Computed values

## short-circuited TiN(111)/Hf0.5Zr0.5O2(001)/TiN(111) capacitor with a polar Pca2_1 film and Ti-terminated electrodes, 8 cation planes thick, ordered alloy, rock-salt TiN strained to fit the film, abrupt single-domain model, polarization counted from cubic fluorite, with W in place of the metal of the electrode's first plane at its top interface, polarized toward the top interface
LDA on r2SCAN+rVV10 geometries results
remark: the same calculation in HSE06 missed its lab check
electron injection barrier at the electrode from which the polarization points away: 0.76 eV
electron barrier Φe at the interface with positive bound polarization charge: 1.33 eV
hole Schottky barrier height with polarization pointing away from the interface: 3.23 eV
Schottky barrier for holes ΦBp (P toward the contact): 2.66 eV

## Ge(001)–HfO2 interface, O atom (bonded to 1 Ge at 1.77 Å and 2 Hf at 2.24 to 2.40 Å; 3.7 Å from the defect's centre; 0.8 Å into the amorphous HfO2 from the interface) at a Ge dangling bond (backed by three Ge) with added F (charge 0; at the interface) in a stack
PBEsol ΔSCF on HSE06 geometries results
remark: atoms' shifts narrowly missed their lab check; one small model of the interface
O 1s core-level shift relative to the same atom in the defect-free structure: -0.09 eV
ΔEB^initial(O 1s) vs. the same atom without the defect: -0.08 eV
core-hole screening contribution to the O 1s shift with respect to the same atom in the absence of the defect: -0.01 eV